formula; case; method; electron affinity [eV]
MgC2; (110) slab, film thickness ~14 Å; HSE; 3.68